DFT results

[Boltzmann equation in r2SCAN] ordered CsHg0.75Zn0.25In0.5Al0.5Te3 in C2/c, monoclinic: wave-like tunneling fraction of the lattice thermal conductivity at 300 K calculated with r2SCAN = 46 %, max/min LTC anisotropy at 300 K (DFT-r2SCAN + BTE) = 1.78, lowest principal lattice thermal conductivity at 300 K from the phonon Boltzmann equation with r2SCAN force constants = 0.16 W m⁻¹ K⁻¹, mean relative phonon linewidth at 300 K (r2SCAN) = 5.6 %
[Boltzmann equation in r2SCAN] Ba6Sr3Pb3Cu6Sn6Sb2S32 in R3, rhombohedral: wave-like tunneling fraction of the lattice thermal conductivity at 300 K calculated with r2SCAN = 62 %, max/min LTC anisotropy at 300 K (DFT-r2SCAN + BTE) = 1.07, lowest principal lattice thermal conductivity at 300 K from the phonon Boltzmann equation with r2SCAN force constants = 0.36 W m⁻¹ K⁻¹, mean relative phonon linewidth at 300 K (r2SCAN) = 6.3 %, average κ_L at 300 K (BTE, r2SCAN) = 0.37 W m⁻¹ K⁻¹
[Boltzmann equation in r2SCAN] InI3 in Fddd: wave-like tunneling fraction of the lattice thermal conductivity at 300 K calculated with r2SCAN = 20 %, max/min LTC anisotropy at 300 K (DFT-r2SCAN + BTE) = 1.67, lowest principal lattice thermal conductivity at 300 K from the phonon Boltzmann equation with r2SCAN force constants = 0.46 W m⁻¹ K⁻¹, mean relative phonon linewidth at 300 K (r2SCAN) = 4.3 %, average κ_L at 300 K (BTE, r2SCAN) = 0.65 W m⁻¹ K⁻¹
[Boltzmann equation in r2SCAN] In6MoO12 in R-3, rhombohedral: wave-like tunneling fraction of the lattice thermal conductivity at 300 K calculated with r2SCAN = 8.00 %, max/min LTC anisotropy at 300 K (DFT-r2SCAN + BTE) = 1.08, lowest principal lattice thermal conductivity at 300 K from the phonon Boltzmann equation with r2SCAN force constants = 6.72 W m⁻¹ K⁻¹, mean relative phonon linewidth at 300 K (r2SCAN) = 2.3 %, average κ_L at 300 K (BTE, r2SCAN) = 7.09 W m⁻¹ K⁻¹
[Boltzmann equation in r2SCAN] MgF2 in Pa-3, cubic: wave-like tunneling fraction of the lattice thermal conductivity at 300 K calculated with r2SCAN = 9.00 %, max/min LTC anisotropy at 300 K (DFT-r2SCAN + BTE) = 1.00, lowest principal lattice thermal conductivity at 300 K from the phonon Boltzmann equation with r2SCAN force constants = 9.76 W m⁻¹ K⁻¹, mean relative phonon linewidth at 300 K (r2SCAN) = 1.7 %, average κ_L at 300 K (BTE, r2SCAN) = 9.76 W m⁻¹ K⁻¹ [experimental value: MgF2 (P42/mnm): thermal conductivity 14.7 W/(m K) (ceramic, 300 K, hot pressed)]
[Boltzmann equation in r2SCAN] Mg2CdAs2 in I41/acd, tetragonal: wave-like tunneling fraction of the lattice thermal conductivity at 300 K calculated with r2SCAN = 20 %, max/min LTC anisotropy at 300 K (DFT-r2SCAN + BTE) = 1.03, lowest principal lattice thermal conductivity at 300 K from the phonon Boltzmann equation with r2SCAN force constants = 1.26 W m⁻¹ K⁻¹, mean relative phonon linewidth at 300 K (r2SCAN) = 3.2 %, average κ_L at 300 K (BTE, r2SCAN) = 1.28 W m⁻¹ K⁻¹